Zn2InGaAs2Te2 (Pm, #6) by r2SCAN+rVV10 => calculated energy gap 0.88 eV
BaSrAlTaO6 (P6_3/mmc, #194) by an optimally tuned hybrid with spin-orbit coupling => calculated energy gap 4.78 eV
V4S5 (C2/m, #12) by r2SCAN => calculated energy gap 0.00 eV
SeS3 (P2_1, #4) by HSE06 => calculated energy gap 2.59 eV
Li2CaAl4Te8 (P-4, #81) by HSE06 => calculated energy gap 2.73 eV
rock-salt burnt lime (Fm-3m, #225) by DD-r2SCANH => calculated energy gap 6.73 eV; vs measured: band gap 7.0 eV
CsAlSnO4 (P21) by HSE06 => calculated energy gap 4.23 eV
LiMg2AlTeSe3 (R-3m, #166) by r2SCAN+rVV10 => calculated energy gap 1.32 eV
Bi3Sc3Mo2Se13 (P312) by HSE06+D3 => calculated energy gap 0.98 eV
BeSc2S4 (Pnma) by r2SCAN => calculated energy gap 2.09 eV
Be3Se2S (Cmc21) by HSE06 => calculated energy gap 4.22 eV
La8Ti7WMoSb7O48 (P312, #149) by HSE06 => calculated energy gap 1.26 eV
HgIn2SnP4 (P-42m, #111) by HSE06 => calculated energy gap 0.70 eV
CuMg2O3 (C2/m, #12) by HSE06 => calculated energy gap 3.43 eV
FrRbS (P6_3/mmc, #194) by HSE06 => calculated energy gap 2.99 eV
K2Pb2Te3 (I2_13, #199) by HSE06 => calculated energy gap 1.38 eV
NbReO6 (P2_1, #4) by r2SCAN+rVV10 => calculated energy gap 2.21 eV
Ti2TcBe (P4/mmm) by r2SCAN => calculated energy gap 0.00 eV
Ba3AlN3 (P21/c) by HSE06 => calculated energy gap 2.12 eV
Be4ZrN4 (P2/c, #13) by HSE06 => calculated energy gap 3.01 eV
Y3IrO6 (R-3, #148) by HSE06 => calculated energy gap 3.67 eV
Sc2GeTe4 (C2/m) by HSE06 => calculated energy gap 0.80 eV
SbO(PO4) (C2/c) by evGW0 => calculated energy gap 6.36 eV
luzonite-type InGa3P4 (P-43m) by HSE06 => calculated energy gap 2.04 eV
InTa6C3Se6 (P-31m, #162) by r2SCAN => calculated energy gap 0.00 eV
GdBi30CrSe40S8 (P1, #1) by r2SCAN+rVV10 => calculated energy gap 1.09 eV
trilead tetraoxide (Pbam, #55) by HSE06 => calculated energy gap 2.05 eV; vs measured: Pb3O4 (red lead, P42/mbc): band gap 2.14 eV
MgSi24As28 (C2/m, #12) by HSE06 => calculated energy gap 0.71 eV
Na14Cd3Sb4O20 (P1, #1) by HSE06 => calculated energy gap 3.50 eV
TlSr2RhNb2O9 (P-3m1) by HSE06 => calculated energy gap 2.92 eV
Ba2Ca2Cu2Ga2O6SeS (Pmma, #51) by HSE06+D3 => calculated energy gap 2.20 eV
ZnBeSi2N4 (Pc, #7) by r2SCAN+rVV10 => calculated energy gap 5.08 eV